Simulation summary

## the reaction Si2Cl6* → 2 SiCl3* on Si-terminated PtSi(011) (axes b < a < c) precovered with 3.8 PF3 per nm², 1.58 nm² cell
harmonic transition-state theory on RPBE//rev-vdW-DF2 results
remark: the layer has a lower arrangement that the search missed; the surface itself rearranges; only an estimate, as no saddle converged; may be too fast, as any rise to the separated fragments isn't counted
log10 of the reactive sticking probability at 300 °C, assuming no blocking by the layer: -35.2

## the reaction WO2Cl2* → WOCl2* + O* on Si-terminated tetragonal WSi2(112) precovered with 7.2 H per nm², 1.24 nm² cell
harmonic transition-state theory on RPBE//rev-vdW-DF2 results
remark: may be too fast, as any rise to the separated fragments isn't counted
log10 of the reactive sticking probability at 300 °C, assuming no blocking by the layer: -6.2